Simulation summary

Compound, Symmetry, System, Method, Remark, Result
Sr₂MgAs₂, "Cmc2₁, no. 36", -, DFT-LDA, -, calculated band gap 1.18 eV
Hf₃Al₂B₄, "R32, no. 155", -1.6% uniaxial strain along [1-100], DFT (PBEsol), -, min. optical phonon freq. at Γ (imag. as negative) 114.9 cm^-1
Ta4Ru3, P6/mmm, -, DFT (PBEsol), -, ΔH_f -0.14 eV per atom
KPbSb, P4/nmm, -, PET-OMAD-S (machine-learned potential), -, elastic constant C44 4.61 GPa; VRH Poisson's ratio 0.407
Ba₅TeSe₄, "Immm, no. 71", -, r2SCAN meta-GGA, doubtful, CBM effective mass 0.42 mₑ
Hg5S4Se, R3m, -, r2SCAN meta-GGA, -, V/N 26.7 Å³ per atom
AuInSn, "P6₃mc, no. 186", -, DFT-LDA, -, density of states within about 0.2 eV of the Fermi energy 0.414 states/eV per atom; structural energy difference relative to the F4̄3m form 62.62 meV atom⁻¹
ScNi₃Al₄, "Im3̄m, no. 229", -, WC, -, calculated band gap 0.00 eV
Ir2CuZn5, I4/mmm, -, vdW-DF-cx, -, V/N 13.1 Å³ per atom
Cs₃LuBrCl₅, "P1, no. 1", -, HSE06 hybrid DFT, -, calculated direct band gap 5.973 eV
K₂Li₂SeTe, "P4mm, no. 99", -1.2% uniaxial strain along [110], r2SCAN meta-GGA, -, E_strained − E_unstrained 0.522 meV atom⁻¹; longitudinal stress in uniaxial tension (+) or compression (−) -0.520 GPa
Ca₃PbGa₄O₁₀, "P1, no. 1", -, DFT (PBEsol), -, ΔH_f -2.21 eV per atom
BaScLiSSe2, Cmcm, +2% biaxial strain in the (100) plane, DFT (PBEsol), -, calculated direct band gap 1.433 eV
BaCaNi, P21/m, -, HISS, without LO-TO splitting, ω_max(Γ) 178 cm^-1
Al₄GeO₈, "C2/m, no. 12", +1% uniaxial strain along [100], r2SCAN meta-GGA, -, maximum first-shell bond length around aluminum 2.011 angstrom; mean lateral strain ε_lat -0.247 %
SrCaPb₂TeSe₃, "Pm, no. 6", -, DFT (PBEsol), -, directionally averaged hole effective mass (harmonic mean) 0.295 mₑ; Voigt–Reuss–Hill shear modulus 26.58 GPa; modulus of elasticity (Hill average) 67.21 GPa; maximum zone-centre vibrational frequency of the computational cell 187.7 cm^-1; VRH Poisson's ratio 0.264; isotropic aggregate V_P 3.614 km/s
Sc₃Rh₃Ge₂Si, "P6̄2m, no. 189", -, vdW-DF2, -, density of states within about 0.2 eV of the Fermi energy 0.397 states/eV per atom
HfSiC₂, "P6₃mc, no. 186", -, PET-MAD-S 1.6 (machine-learned potential), -, ΔH_f -0.20 eV per atom
Mg₆NPSb₂, "Fm3̄m, no. 225", -, DFT (PBEsol), -, ΔH_f -0.56 eV per atom
Cd₆Zn₂SSe₇, "P3m1, no. 156", -, MACE-MPA-0 (machine-learned potential), -, min. optical phonon freq. at Γ (imag. as negative) 17.26 cm^-1
Cs₂SnCl₅Br, "I4mm, no. 107", -, rMGGAC, doubtful, directionally averaged hole effective mass (harmonic mean) 1.631 mₑ
Ca2YZn3, P4/mmm, -, PET-MAD-S 1.6 (machine-learned potential), -, min. optical phonon freq. at Γ (imag. as negative) 72.98 cm^-1
LaCS, C2/m, -, RS-DDH+SOC, -, calculated band gap 2.80 eV
Cs₂Al₂Sb₂S, "C2/m, no. 12", -, RPA@r²SCAN, -, ΔH_f -0.86 eV per atom